First-principles data

Si3Ge (P-4m2) with Bi on 1.04% of the Si sites (3.8×10²⁰ cm⁻³) (ordered alloy, periodic array of neutral dopants, site beside 2 Si and 2 Ge, at the undoped r2SCAN lattice, site symmetry mm2, no spin-orbit coupling) was studied in HSE06 on r2SCAN geometries (remark: not checked against measurements), where its calculated band gap of the undoped host equals 0.905 eV.